With HSE06 + Boltzmann transport with a constant mean free path, we obtain for hexagonal AlPdY (after r2SCAN structural relaxation) (remark: the same calculation in r2SCAN missed its lab check; may not be converged; so anisotropic that a polycrystal's value can lie far from the mean) a Hall carrier density at 295 K from the absolute value of the average Hall coefficient of 7.64 ×10²² cm⁻³ and a μH(295 K) per nm of mean free path of 0.632 cm2/V·s.

Calculations on the reaction O-[C3H9Si]* + Hf(MeCp)2Me2 → O-Hf(MeCp)2Me* + [C3H9Si]Me (Hf(MeCp)2Me2 = dimethylbis(methylcyclopentadienyl)hafnium) at a full inhibitor layer of (dimethylamino)trimethylsilane (bound by SiMe3(NMe2) + H* → SiC3H9* + C2H7N; 2.5 per nm²), less one molecule per cell, on amorphous HfO2 with 6.7 OH per nm² (1.19 nm² cell) with HSE06-D3(BJ)//r²SCAN+rVV10 (remark: not checked against measurements; a higher saddle may lie on the way; an unconfirmed saddle; one patch of a glass that a learned potential made) yield an ETS − E(separated reactants) of 2.23 eV and a transition-state energy relative to the adsorbed state of 3.52 eV.

Calculations on the point defect Cl_N in h-BN with r²SCAN+rVV10 with HSE06 band edges (remark: a further charge may be stable) yield a highest thermodynamically stable charge state of 2 e and a lowest stable net charge of -2 e.

Calculations on an In atom (neighbours O at 2.10, 2.16, 2.22, 2.23, 2.24 and 2.27 Å; nearest metal Zn at 3.09 Å; 5.0 Å from the defect) at an O vacancy (charge +1; the missing O was bonded to 2 In, 1 Ga and 1 Zn; nearest metals Ga at 1.9 Å, Zn at 2.0 Å, In at 2.2 Å, In at 2.3 Å and In at 3.7 Å) in a-InGaZnO4 obtained at a quenching rate of 270 K ps⁻¹ with r2SCAN meta-GGA (remark: not checked against measurements; a learned potential made the glass; it may ionize in a larger cell; this method's Ga and In couplings were 30 to 70% too small in two measured radicals; the isotropic part lacks core polarization; this form is never the stable one in HSE06) yield an isotropic hyperfine interaction with the indium-115 nucleus of 258 MHz, a ¹¹⁵In hyperfine coupling tensor principal component (smallest in magnitude) of 254 MHz, a principal ¹¹⁵In hyperfine coupling constant of intermediate magnitude of 255 MHz and a largest-magnitude eigenvalue of the In-115 hyperfine matrix of 265 MHz.

Calculations on ordered Na0.5Li2.5Sn2 (R3m) (after r2SCAN structural relaxation) with r²SCAN + spin-orbit coupling + Boltzmann transport with a constant relaxation time (remark: the same calculation in r2SCAN missed its lab check on Hall coefficients for a constant mean free path) yield an initial slope dρ_H/dB of the ordinary Hall resistivity for B ∥ a at 295 K (negative if electron-like) of -12.8 ×10⁻¹⁰ m³/C, an ordinary weak-field Hall coefficient at 295 K with the field along the c axis (negative for electron-like carriers) of -8.39 ×10⁻¹⁰ m³/C and an ordinary Hall effect (OHE) coefficient averaged over orientations at 295 K (weak field, negative for electrons) of -11.3 ×10⁻¹⁰ m³/C.

Calculations on S substituting for P at the (111) coherent twin boundary in GaP (F-43m) (rotation-type twin, net charge +1, vs. the equivalent bulk site on whichever side of the polar fault is lower in energy) with PBEsol on rescaled r²SCAN geometries (VASP) (remark: not checked against measurements; uncertain by about 0.005 eV from the potential step across the fault) yield a site energy ΔE in a hexagonal (h) stacking environment, 1.2 Å from the centre of the planar defect towards the cation-terminated face of -0.019 eV and a segregation energy E_seg (negative if favorable) in locally cubic stacking, 2.0 Å from the fault center on the anion-face side of 0.001 eV.

Calculations on polar orthorhombic (Pca21) ZrO2 with Mg on 3.12% of the cation sites and compensating vacancies on 1.56% of the O sites (film orientation (001), biaxial strain -3%, one Zr31MgO63 SQS, switching path: uniform, via Pbcm, oxygen through the cation planes) with r²SCAN+rVV10 yield a mean anion displacement relative to the cations of 0.682 Å and an effective anion charge averaged over the switching path of -1.91 e.

Calculations on Zn-site-doped InGaZnO4 (R3m, Lu/(Lu + Zn) = 6.25 at.%, N_Lu = 7.7×10²⁰ cm⁻³) (host crystal with unmixed Ga and Zn layers at its undoped r2SCAN lattice constants, regularly spaced neutral dopants, without spin-orbit effects) with LAK on r²SCAN geometries (remark: not checked against measurements) yield a rigid-band Fermi level above the CBM of the pristine host at the same electron density of 0.971 eV and a density of states at EF with the host bands unperturbed and EF shifted to give the same electron concentration of 1.5e+21 per eV per cm³.